DFT results

crystal  space group  functional  remark  a-axis ρ₀λ figure of merit in the constant-mean-free-path approximation [×10⁻¹⁶ Ω m²]  c-axis ρ₀λ figure of merit in the constant-mean-free-path approximation [×10⁻¹⁶ Ω m²]  direction-averaged ρ₀λ product (constant mean free path approximation) [×10⁻¹⁶ Ω m²]
Al5Mo intermetallic  R-3c  RPBE  not checked against measurements  23.1  20.2  22.1